DFT results

r2SCAN predicts that RuCo4Al5 [P4/mmm] has a formation energy from the elements of -0.57 eV/atom.
PBEsol gives the AuLa3S6 (110) surface [P-1] (3.6 Å thick layer) a calculated smallest direct gap of 1.041 eV.
r2SCAN predicts that substitutional Se on the S site (site 1 of 3) in Ag3AsS4 [Pmn2_1] (1 out of 16) has a ΔE_sub of 0.16 eV.
r2SCAN gives the neutral H interstitial in Cu4IrHf [F-43m] (24-atom supercell, elemental reference states) an E_form of 0.01 eV.
r2SCAN gives substitutional Pb on the In site in wurtzite InAs (1 out of 24) (remark: doubtful) a total spin moment per cell of 0.250 μ_B and a highest spin magnetic moment among all atomic sites of 0.030 μ_B.
r2SCAN gives substitutional Ag on the Ge site in Y5Ge3 [P6_3/mcm] (1 out of 12) a ΔE_sub of 2.37 eV.
HISS predicts that the (100) surface of FrAuI2Cl [I4/mmm] (12.2 Å film) has a calculated band gap of 1.83 eV.
HISS gives the Mo4WNb2 (100) surface [Fmm2] (7.9 Å thick layer) a work function φ of 3.72 eV.
HISS predicts that Zn2HgSe2Te [P3m1] has a calculated band gap of 1.22 eV.
HSE06 gives substitutional Nb on the Hf site in Rh3HfGe2 [P6_3/mmc] (1 out of 6) a density of states within about 0.4 eV of the Fermi energy of 0.215 states/eV per atom.
BEEF-vdW predicts that the (110) surface of RhPdZnAl [P4mm] (10.7 Å film) has a calculated band gap of 0.00 eV.
optB88-vdW gives Ir3Si [I4/mcm] a density of states within about 0.4 eV of the Fermi energy of 0.584 states/eV per atom.
r2SCAN predicts that Si substituting for Sn in PtPd9Sn2 [P4/mmm] (1 in 8) has a lattice parameter a of 3.965 Å, a cell length c of 11.92 Å, a mean dopant-site bond length (CN = 12) of 2.800 Å and a change in average atomic volume of -0.248 %.
r2SCAN+SOC gives substitutional W on the Nb site in Pd2Nb [Immm] (dopant: W, 11.1%) a density of states within about 0.4 eV of the Fermi energy of 0.593 states/eV per atom.
r2SCAN predicts that PtNiTe10 [C2/m] has a density of states within about 0.4 eV of the Fermi energy of 0.379 states/eV per atom and a PtTe5–NiTe5 mixing energy (P2/m endmembers as reference) of 2.678 meV/atom.
PBEsol predicts that Al3ZnBa [I-4m2] has an incompressibility of 55 GPa.